First-principles data

gaseous bis(N,N'-diisopropylacetamidinato)magnesium (Mg(iPr-amd)2), Mg atom (bonded to 4 N), isolated, in vacuum; r2SCAN+rVV10; d(Mg–N): 2.05 Å
dissociation of an isolated SbH<sub>2</sub> molecule into SbH and H⁻ upon capture of a free electron; r2SCAN-D4//ωB97X-D3(BJ) (remark: not checked against measurements); thermodynamic threshold (T = 0 K): 1.92 eV
sulfur solute at the Σ11[1-10](113) symmetrical tilt grain boundary in face-centered cubic iridium, one impurity atom per 0.86 nm²; RPBE (remark: the same calculation in r2SCAN missed its lab check); impurity segregation energy from substitutional solution in bulk iridium, energetically most favourable site (negative if bound): -0.80 eV
the aqueous cleavage of the Ge-Si bond of GeH(GeH3)2-SiH3 (a cluster model of SiGe) by HF2⁻, 3 further explicit waters, etchant at 1 mol/L, direct path with no adduct; ωB97M-V/SMD//B3LYP-D4 (remark: this method missed its lab check); ΔG of the reactant complex vs. separated reactants (25 °C): 31.6 kJ/mol; free energy at 25 °C of the bond-cleaved intermediate with a new group on the centre, relative to the isolated reactants: 173.8 kJ/mol; G<sub>rel</sub> of TS2 (Ge–O forming, 2 × H transfer, 25 °C, zero at isolated reactants): 178.0 kJ/mol; ΔG(separated reactants → product complex) at 25 °C: 25.4 kJ/mol
dissociation of adsorbed Al(C<sub>2</sub>H<sub>5</sub>)Br<sub>2</sub> into Al(C<sub>2</sub>H<sub>5</sub>)Br* and Br* on Al-terminated Al<sub>3</sub>Ti(110); RPBE//rev-vdW-DF2; transition-state energy relative to the adsorbed reactant: 0.09 eV; transition-state energy relative to the gas-phase reactant: -0.83 eV
the gas-phase reaction InMe2(vinyl) → InMe2 + vinyl; ωB97M-V//PBE0-D3(BJ) (remark: not checked against measurements); bond-breaking enthalpy at 298 K: 304.0 kJ/mol; Δ<sub>r</sub>G (298 K, 1 bar): 253 kJ/mol; Δ<sub>r</sub>G (500 K, 1 bar): 218 kJ/mol; Δ<sub>r</sub>G (700 K, 1 bar): 182 kJ/mol
C-type yttrium(III) oxide, vacancy–vacancy defect pair (VO–VO), charge -1, spin 1/2, about C2 symmetry, nucleus: O with 4 Y at 2.22 to 2.34 Å, 2.34 Å from the atom with the most spin, mean of 2 alike; DD-PBE0 on HSE06 geometries; a<sub>iso</sub>(¹⁷O): -6.41 MHz; ¹⁷O axial hyperfine parameter b with A∥ = a + 2b: -2.41 MHz; quadrupolar coupling constant χ of oxygen-17: -1.09 MHz; Voronoi spin population of the atom: 0.052 electrons
wurtzite GaN with Zn on 16.7% of the cation sites and Zr on 16.7% of the cation sites, stress-free, one quasi-random Ga32Zn8Zr8N48 cell; DFT-PBEsol (remark: not checked against measurements); a lattice parameter: 3.268 Å; unit-cell parameter c: 5.217 Å